formula & case & functional & remark & result \\
\hline
zinc blende AlN with Sc on 33.3% of the cation sites & stress-free, one quasi-random Al32Sc16N48 cell & DFT (PBEsol) & not checked against measurements & energy relative to the wurtzite phase 112.0 meV per formula unit \\
adsorbate-free Ru (0001) facet & surface Ru atom (bonded to H and 9 Ru, and to C of the adsorbate; level with the adsorbate-free surface's top heavy atom; one of 3 alike) beside reacted (benzene)(1,3-cyclohexadiene)ruthenium (split into C12H13Ru (on Ru) and H (on Ru)), surface coverage 0.99 nm⁻² & RPBE ΔSCF on r2SCAN+rVV10 geometries & its lab check passed, but had no case like this; other products may be lower & Ru 3d5/2 core-electron binding energy (CEBE) from E$_{F}$ on a scale anchored to one measured line 279.77 eV; Ru 3d5/2 BE shift from the substrate signal -0.23 eV \\